Relaxed structures from a DFT study of the gas-phase protolysis Rh(hfac)(CO)2 + HCl → RhCl(CO)2 + Hhfac; Hhfac: hexafluoroacetylacetone (enol), hfac: hexafluoroacetylacetonate

They can include metastable forms and fragments. Learned potentials proposed many of the starting structures.

The products' complex (7 C, 1 Cl, 6 F, 2 H, 4 O and 1 Rh atoms, singlet), relaxed in ωB97X-D3(BJ):
21
pbc="F F F"
Rh -2.655 0.124 -0.736
C -3.27 1.554 0.302
O -3.659 2.423 0.927
C -4.31 -0.065 -1.516
O -5.32 -0.205 -2.018
O 1.029 -1.867 -0.914
C 1.838 -1.153 -0.193
C 1.612 0.008 0.506
H 2.439 0.471 1.038
C 0.318 0.603 0.54
O -0.663 0.098 -0.01
C 0.104 1.937 1.298
F 1.237 2.405 1.833
F -0.787 1.753 2.282
F -0.381 2.859 0.455
C 3.239 -1.79 -0.189
F 4.104 -1.08 0.548
F 3.713 -1.862 -1.438
F 3.175 -3.027 0.316
Cl -1.857 -1.652 -2.008
H 0.094 -1.534 -1.024
